DFT results

At the PET-OMat-S (machine-learned potential) level, Ni5CoFe2 [Pmmm] (remark: without LO-TO splitting) shows an ω_max(Γ) of 279 1/cm.